When a Ga atom (bonded to 4 Mo of the surface) of reacted GaCl3 (split into Ga (on Mo) and 3 × Cl (on Mo)) on clean Mo(110) (coverage 0.89 per nm²) is calculated with r2SCAN+rVV10 (remark: other products may be lower), the shortest Ga(adsorbate)–Mo(surface) bond length is 2.50 Å, the max. Ga-Mo bond length (adsorbate-substrate) is 2.98 Å and the vertical offset Δz from the highest non-H atom of the pre-adsorption surface is 2.0 Å.